First-principles data

[HSEsol] tetragonal Nb5Pt2 (I4/mmm, tetragonal): DOS within ~0.2 eV of EF = 0.703 states/eV per atom
[DFT-PBEsol] orthorhombic LaCe2In2 (Imm2, orthorhombic), uniaxially strained by -0.8% along [100]: DOS within ~0.2 eV of EF = 2.453 states/eV per atom, spin polarisation in the vicinity of the Fermi level = 57.66 %, highest spin magnetic moment among all atomic sites = 0.612 Bohr magnetons, E(ε) − E(0) = -0.012 meV atom⁻¹, uniaxial stress σ (positive in tension) = -0.175 GPa
[DFT-HSE06] SrAg2Hg6 (Immm): DOS within ~0.2 eV of EF = 0.326 states/eV per atom
[DFT-HSE06] Pd2NiSn (P4/nmm): DOS within ~0.2 eV of EF = 0.276 states/eV per atom, Hill-averaged shear modulus GH = 44.57 GPa, VRH-averaged elastic modulus E = 122.9 GPa, second-order elastic constant C11 = 210.8 GPa, second-order elastic constant C12 = 144.7 GPa, second-order elastic constant C13 = 155.7 GPa
[r²SCAN+SOC] Ag5Cu3 (I4mm), -3% uniaxial strain along [100], other dimensions held: DOS within ~0.2 eV of EF = 0.244 states/eV per atom
[LAK] rhombohedral SrAgCl6 (R-3m, rhombohedral): DOS within ~0.2 eV of EF = 0.266 states/eV per atom
[mBEEF] orthorhombic Ti2Ag3Al3 (Pmmm, orthorhombic): DOS within ~0.2 eV of EF = 0.721 states/eV per atom
[DFT-r2SCAN] trigonal Mg6Ir2Ag (P-3m1, trigonal): DOS within ~0.2 eV of EF = 0.405 states/eV per atom
[mBEEF] tetragonal Pd8Al (I4/mmm, tetragonal), at a pressure of 3 GPa: DOS within ~0.2 eV of EF = 0.992 states/eV per atom
[DFT-r2SCAN] tetragonal Ce2CuO4 (I4/mmm, tetragonal): DOS within ~0.2 eV of EF = 0.516 states/eV per atom, spin polarisation in the vicinity of the Fermi level = 86.69 %, highest spin magnetic moment among all atomic sites = 0.696 Bohr magnetons
[r²SCAN+rVV10] rhombohedral Ni2MnTaO6 (R3, rhombohedral): DOS within ~0.2 eV of EF = 0.341 states/eV per atom, spin polarisation in the vicinity of the Fermi level = 100 %, highest spin magnetic moment among all atomic sites = 3.529 Bohr magnetons
[BEEF-vdW] rhombohedral Ag3CuSe2 (R32, rhombohedral), biaxial ε∥ = -0.5%, (11-20) plane: DOS within ~0.2 eV of EF = 0.066 states/eV per atom, E(ε) − E(0) = 0.281 meV atom⁻¹, mean in-plane normal stress in the tension-positive convention = -0.371 GPa
[DFT (LDA)] orthorhombic Co4CuRhAl2 (Cmmm, orthorhombic): DOS within ~0.2 eV of EF = 1.247 states/eV per atom, spin polarisation in the vicinity of the Fermi level = -38.84 %, highest spin magnetic moment among all atomic sites = 0.473 Bohr magnetons
[DFT-PBEsol] Sr2Os4GeP3 (Amm2), at 12 GPa: DOS within ~0.2 eV of EF = 0.386 states/eV per atom
[DFT-PBEsol] monoclinic Al3Cu7 (Cm, monoclinic): DOS within ~0.2 eV of EF = 0.229 states/eV per atom
[AM05] tetragonal MnRh2In (P4/mmm, tetragonal): DOS within ~0.2 eV of EF = 0.717 states/eV per atom, average Fermi velocity = 2.384 10⁵ m/s, spin polarisation in the vicinity of the Fermi level = 68.44 %, highest spin magnetic moment among all atomic sites = 3.618 Bohr magnetons
[optB88-vdW] Ti3S5Se (R3): DOS within ~0.2 eV of EF = 0.148 states/eV per atom
[DFT-HSE06] hexagonal La4InGaN2 (P-6m2, hexagonal): DOS within ~0.2 eV of EF = 0.785 states/eV per atom
[DFT-HSE06] cubic W3Ir (Pm-3n, cubic): DOS within ~0.2 eV of EF = 0.588 states/eV per atom
[r²SCAN+D3(BJ)-ATM] monoclinic Hf2IrAl5 (C2/m, monoclinic), with the lattice vectors of Ti2IrAl5: DOS within ~0.2 eV of EF = 0.379 states/eV per atom
[DFT-PBEsol] Ta2SnTe4 (Imm2): DOS within ~0.2 eV of EF = 0.241 states/eV per atom
[DFT-PBEsol] hexagonal uranium monoarsenide (P63/mmc, hexagonal): DOS within ~0.2 eV of EF = 3.144 states/eV per atom, average Fermi velocity = 0.716 10⁵ m/s, spin polarisation in the vicinity of the Fermi level = 89.20 %, highest spin magnetic moment among all atomic sites = 2.204 Bohr magnetons, ΔE (vs. Pm-3m phase) = 446.8 meV atom⁻¹; vs experimental value: UAs (NaCl type, Fm-3m): ordered moment 1.9 μB (for U, type I phase, 63-127 K)
[DFT-HSE06] tetragonal La3Cu2 (I4/mmm, tetragonal): DOS within ~0.2 eV of EF = 0.928 states/eV per atom
[HSE12] Cu2Al3 (P-3m1), +2.4% uniaxial strain along [1-100]: DOS within ~0.2 eV of EF = 0.179 states/eV per atom